Simulation summary

sX-LDA predicts that post-perovskite magnesium metasilicate has a calculated widest DOS gap near the Fermi level E$_F$ of 6.824 eV and a calculated HOMO-LUMO gap of 6.824 eV. In experiments on MgSiO3 (enstatite, Pbca), the band gap is 8.8 eV (300 K, normal-incidence specular reflectance).